According to DFT-r2SCAN, BaO6 (C2/c) has a bulk modulus B0 of 25 GPa. At the DFT-r2SCAN level, Fe21W2C6 (Fm-3m) shows a bulk modulus B0 of 254 GPa. According to DFT-r2SCAN, Ag2GeTe2Se (Imm2) has a bulk modulus B0 of 46 GPa. According to r2SCAN+rVV10, AlGaZnS4 (I-4) has a bulk modulus B0 of 54 GPa.